{"formula": "Rb3TeF", "sg": "Pm-3m, No. 221", "xc": "PBEsol", "volume [A^3/atom]": 32.8}
{"formula": "ScInGaN3", "sg": "P3m1, No. 156", "case": "substitutional cadmium impurity at the scandium site (site 2 of 2), 1/6 substitution", "xc": "LDA", "remark": "doubtful", "M_tot per cell [Bohr magnetons]": 0.000, "maximum atom-resolved spin moment [Bohr magnetons]": 0.000}
{"formula": "SmRh2B2C", "sg": "I4/mmm", "case": "(100) surface, 3.8 Å film", "xc": "PBEsol+DMFT", "largest long-lived d-shell local moment in the paramagnetic state [Bohr magnetons]": 0.055, "max. d-shell μ_inst [Bohr magnetons]": 1.196, "quasiparticle mass enhancement 1/Z": 1.058}
{"formula": "ordered MoS1.5Te0.5", "sg": "P-3m1, No. 164", "case": "neutral tellurium-on-sulfur antisite (site 2 of 3), 36-atom supercell, elemental reference states", "xc": "MACE-MPA-0+D3(BJ) (machine-learned potential)", "energy of formation [eV]": 1.25}
{"formula": "HfZrTiN3", "sg": "P2/m, No. 10", "case": "neutral titanium vacancy defect (site 1 of 2), 24-site supercell", "xc": "r2SCAN", "DOS within ~0.4 eV of EF [states/eV per atom]": 0.301}
{"formula": "tin arsenide (SnAs)", "case": "slab cut parallel to the (10-10) plane, film thickness ~10 Å", "xc": "TASK", "remark": "doubtful", "DOS within ~0.2 eV of EF [states/eV per atom]": 0.338}
{"formula": "Rb2SeF4Br2", "sg": "I4/mmm, No. 139", "case": "neutral selenium interstitial, 36-atom supercell, elemental reference states", "xc": "vdW-DF2", "remark": "doubtful: it includes the strain energy of another functional's geometry", "energy of formation [eV]": 1.34}
{"formula": "HfMnInS3", "sg": "Cmcm", "case": "neutral In vacancy, 36-atom cell", "xc": "PBEsol", "remark": "not the ground state", "DOS within ~0.4 eV of EF [states/eV per atom]": 0.420, "spin polarization near the Fermi level [%]": -44.21, "M_tot per cell [Bohr magnetons]": 22.72, "maximum atom-resolved spin moment [Bohr magnetons]": 3.448}